DFT results

Calculations on the removal of one surface atom as NH3(g) on GaN(10-10), with one NH2 on each top Ga and one H on each top N, after adsorbing 1.0 HF per nm² (0.99 nm² cell) with HSE06//r2SCAN+rVV10 (remark: not checked against measurements; an upper bound) yield an energy of removal at the most favourable site found, using surface ligands where any are needed of 0.21 eV.
With PBEsol on r2SCAN geometries, we obtain for an antimony substitutional on titanium (SbTi) in hexagonal Si3 Ti5 in No. 193 (lowest-energy inequivalent site, rich limits bounded by the elemental phases or spontaneous vacancy formation, competing compounds not considered) (remark: not checked against measurements) a defect formation energy of dissolved Sb, Ti-rich chemical potentials, bulk Sb reference of 2.52 eV and a defect formation energy of dissolved Sb, Si-rich chemical potentials, bulk Sb reference of 1.18 eV.
With r2SCAN ΔSCF on r2SCAN+rVV10 geometries, we obtain for a C atom (in CH3Ga; bonded to 3 H and Ga) of reacted GaMe3 (split into CH3Ga (on N) and 2 × CH3 (on Si)) on clean β-Si3N4(10-10) surface (surface concentration Γ = 0.76 nm⁻²) (remark: not checked against measurements; other products may be lower) an EB(C 1s) − EB(C 1s, C bonded to 3 H and Ga in gas-phase GaMe3) of 1.00 eV, an initial-state contribution to the C 1s core-level shift relative to C bonded to 3 H and Ga in gaseous GaMe3 of 2.13 eV and a final-state part of the C 1s binding-energy shift vs. C bonded to 3 H and Ga in gas-phase TMGa of -1.13 eV.
With r2SCAN, we obtain for an O atom (bonded to 1 In, 1 Ga and 2 Zn; 2.95 Å from the defect) at an O vacancy holding two H (charge +2; as one H on metal and a hydroxyl; the missing O was bonded to 1 Ga and 3 Zn; nearest metals Ga at 1.6 Å, Zn at 2.1 Å, Zn at 2.1 Å, Zn at 2.6 Å and In at 3.4 Å) in amorphous In-Ga-Zn oxide (In:Ga:Zn = 1:3:6) (remark: such values missed their lab check; a learned potential made the glass) a ¹⁷O NMR quadrupolar coupling parameter C_Q of 3.10 MHz and a quadrupole asymmetry parameter η of 0.69.
With r2SCAN, we obtain for Rh at the Σ19 (116)[1-10] symmetric tilt grain boundary in bcc Mo (1 solute atom per 0.61 nm²) (remark: this method missed its lab check) an impurity segregation energy from substitutional solution in bulk molybdenum, energetically most favourable site (negative if bound) of -1.62 eV.
With r2SCAN+rVV10, we obtain for the reaction CH3* → CH2* + H* (decomposition of an adsorbed fragment; the group's H moves to a surface As atom that is bonded to its site, and its C atom bonds to a surface In atom that is two bonds from its site) at two bonded surface atoms (In-CH3 and As-H) on otherwise bare InAs(110) (surface cell area 1.57 nm²) a transition-state interatomic distance of the H–As bond made in the reaction of 1.79 Å, a transition-state interatomic distance of the C–In bond made in the reaction of 2.33 Å, a transition-state interatomic distance of the C–H bond broken in the reaction of 1.48 Å and a lower bound on the imaginary frequency of the transition state of 1466 cm⁻¹.
With HSE06, we obtain for a gold substitutional on tantalum (AuTa) in ferroelectric LiTaO3 in No. 161 (remark: spin-orbit coupling matters here, and is left out; less sure for a partly filled d or f shell; a charge may not be stable; the carriers may be the host's own; the host's gap is unsure) an E(+3/+4) - E_VBM of 0.50 eV, an E_CBM - E(+3/+4) of 4.93 eV, an E(+2/+3) - E_VBM of 0.65 eV, an E_CBM - E(+2/+3) of 4.78 eV, an E(+1/+2) - E_VBM of 0.87 eV and an E_CBM - E(+1/+2) of 4.56 eV.
Calculations on the reaction Pt(CH2CHCH2)2* → Pt(CH2CHCH2)* + CH2CHCH2* on Si-terminated PtSi(011) (axes b < a < c) precovered with 17.7 Pt per nm² (1.58 nm² cell) with harmonic transition-state theory on RPBE//rev-vdW-DF2 (remark: the surface itself rearranges; may be too fast, as any rise to the separated fragments isn't counted) yield a log10(kf/s⁻¹) at 200 °C of 11.7, a log10(kf/s⁻¹) at 300 °C of 11.8, a log10(kf/s⁻¹) at 400 °C of 12.0 and a log10 γ at 300 °C, γ = reaction probability per gas-surface collision of 0.0.
With r2SCAN+rVV10, we obtain for a freestanding anatase (I41/amd) TiO2 (101) slab with 6 cation layers (2×1 cell, bare, 2 Ga on Ti sites and 1 O vacancy per 39 Å² cell, dopants in the middle layers) (remark: not checked against measurements; the k-mesh can miss a band edge) an ionization potential (IP) at the face with the higher vacuum level of 7.74 eV, an IE (lower-E_vac face) of 7.68 eV, an EA (higher-vacuum-level surface) of 4.91 eV, an electron affinity of the surface with the lower vacuum level of 4.84 eV and a theoretical band gap (counting any surface states) of 2.8 eV.
With rev-vdW-DF2, we obtain for SiH2I on Ru/Si-terminated CsCl-type RuSi(110) precovered with 14.4 Si atoms per square nanometre (0.97 nm² surface supercell) (remark: this method missed its lab check on clean surfaces; the surface itself rearranges) an E_f [SiH4(g)/HI(g)/H2(g) reference] of -1.28 eV and a shift in adsorption energy vs. the clean surface (positive if weaker) of 1.02 eV.
With PBEsol ΔSCF on r2SCAN+rVV10 geometries, we obtain for an O atom (bonded to C and Si, and to Ni of the surface) of intact adsorbed Si(OEt)4 on clean (010) face of orthorhombic NiSi (Pnma, shortest axis b) (surface concentration Γ = 0.44 nm⁻²) (remark: its lab check passed, but had no case like this; the thin slab distorts; the surface is metastable, as it has a lower form) an EB(O 1s) (EF = 0, calibrated to one experimental line) of 533.40 eV.
With r2SCAN+rVV10, we obtain for the reaction GaH3* → Ga vacancy + GaH3(g) at a top Ga atom (originally bonded to 5 F) on five-coordinate site of GaF3(01-12) (surface unit cell of 2.01 nm²) (remark: not checked against measurements; a state may be metastable) an energy required for desorption of the etch product of 2.53 eV.
Calculations on the removal of one surface atom as InH3(g) on InP(110) slab, initially bare, with H surface coverage of 10.9 atoms per square nanometre (surface unit cell of 1.47 nm²) with HSE06//r2SCAN+rVV10 (remark: not checked against measurements; a rebuilt layer, which a real surface needn't reach; an upper bound) yield an energy of removal at the most favourable site found, using surface ligands where any are needed of 2.43 eV.
Calculations on a C atom (bonded to 2 H, C and I) of intact adsorbed EtI on bare W(110) (coverage 0.88 per nm²) with PBEsol ΔSCF on r2SCAN+rVV10 geometries (remark: not checked against measurements; at best metastable, as a reacted form is lower) yield a core-level C 1s binding-energy shift (relative to C bonded to 2 H, C and I in gaseous EtI, after adding the adsorbate-free surface's work function) of -2.70 eV.
Calculations on the etch step (*Si)SiF3 + Br(g) → *Si• + SiBrF3(g) (Br• breaking the last Si-Si back bond; once the site has reacted with 2 F2) on Si(100)-(2×1) passivated with one F per dimer atom (two per dimer) (surface unit cell of 1.18 nm²) with transition-state theory on r2SCAN+rVV10 (remark: this method missed its lab check on barriers; a barrierless path may exist; semilocal DFT tends to lower or remove radicals' barriers; without the halogen atom's spin-orbit coupling) yield a common logarithm of the reaction frequency per free site in s⁻¹ at 25 °C, gas supplied at 1 Torr of 1.6, a common logarithm of the reaction frequency per free site in s⁻¹ at 250 °C, gas supplied at 1 Torr of 2.6 and a common logarithm of the reaction frequency per free site in s⁻¹ at 600 °C, gas supplied at 1 Torr of 3.2.
With ωB97M-V//r2SCAN+rVV10, we obtain for the reaction SiH3* → SiH2* + H* (decomposition of an adsorbed fragment; the group's H moves to a surface C atom that is bonded to its site) at the two atoms of one dimer (C-SiH3 and bare C) on diamond(001)-2x1, H-covered except at the site (surface cell area 1.01 nm²) (remark: r2SCAN+rVV10 missed its lab check on barriers) an activation energy of 1.08 eV and a backward reaction barrier of 1.65 eV.
Calculations on Ni on Al's site in alpha-Al2O3 in R-3c (charge 0, spin 1/2, about C1 symmetry, nucleus: O with 1 Ni at 1.87 Å and 3 Al at 1.87 to 2.00 Å, 1.87 Å from the atom with the most spin) with r2SCAN on HSE06 geometries yield a CQ(¹⁷O) of -5.65 MHz and a spin density integrated over the atom's Voronoi cell of -0.042 electrons.
Calculations on a vacancy–calcium defect pair (VO–CaHf) in baddeleyite-type HfO2 (charge -1, spin 1/2, on the O site with 3 Hf at a mean 2.08 Å, about C1 symmetry, nucleus: Hf with 7 O at 2.04 to 2.25 Å, 3.38 Å from the atom with the most spin) with DD-PBE0 on HSE06 geometries yield a spin density integrated over the atom's Voronoi cell of 0.006 electrons.
Calculations on Ca and Ti co-doped wurtzite AlN (8.33% and 8.33% of cation sites, respectively) ((0001) film with εxx = εyy = +1% in the film plane, one Al40Ca4Ti4N48 SQS supercell, all dipoles reversed together via the layered hexagonal structure) with LDA (remark: not checked against measurements) yield a polarisation switching barrier of 253.2 meV per formula unit, a ΔE(reversed − initial), same dopant site occupancy of 14.5 meV per formula unit and a switched charge density along c divided by two (Ps) of 121.9 μC/cm².
Calculations on an O atom (bonded to 1 Ga and 3 Zn at 1.84 to 2.09 Å) (the lower in coupling of 2 such) in amorphous Ga-Zn-O with Ga:Zn = 1:2 (defect-free quenched configuration #3) with r2SCAN with semicore states (remark: such values missed their lab check; a learned potential made the glass; the sign means little, as η is near 1) yield a ¹⁷O NMR quadrupolar coupling parameter C_Q of 2.14 MHz.
With harmonic transition-state theory on RPBE//rev-vdW-DF2, we obtain for Al(C2H5)2Cl(a) → Al(C2H5)Cl(a) + C2H5(a), CoAl(110), Al/Co termination a log10 γ at 300 °C, γ = reaction probability per gas-surface collision of -2.6.
With RPBE//rev-vdW-DF2, we obtain for an adlayer of CN on Rh(100) (1.16 nm² cell) (remark: lies above a mixture of thinner and denser layers in rev-vdW-DF2) a Ē_f per adsorbate (θ = 7.7 nm⁻², zero of energy: CH4(g), NH3(g), H2(g)) of 2.67 eV, a Ē_f per adsorbate (θ = 11.2 nm⁻², zero of energy: CH4(g), NH3(g), H2(g)) of 3.35 eV and a Ē_f per adsorbate (θ = 12.0 nm⁻², zero of energy: CH4(g), NH3(g), H2(g)) of 3.52 eV.
With r2SCAN, we obtain for interstitial O in ZrB2 in P6/mmm (another low site, O next to 1 B, 1.29 Å from the nearest ideal B site) (remark: rough, from a coarse k-mesh) a V_rel of 11.2 Å^3.
With PBEsol on HSE06 geometries, we obtain for vanadium (V, which isn't a vacancy) on Ga's site in β-Ga2O3 in C2/m (charge +1, spin 1/2, on the Ga site with 6 O at a mean 2.00 Å, about Cs symmetry, nucleus: Ga with 6 O at 1.92 to 2.15 Å, 3.15 Å from the atom with the most spin, mean of 2 alike) (remark: the isotropic part lacks core polarization) a ⁶⁹Ga isotropic hyperfine coupling of 6.61 MHz and an anisotropic part (A∥ − a_iso)/2 of the ⁶⁹Ga hyperfine interaction of 0.59 MHz.